DFT results

crystal; space group; functional; m_e* at 2° from c [m_e]; m_e* perpendicular to that axis [m_e]
TlBe2F5; C2/c; DFT-r2SCAN; 0.56; 0.88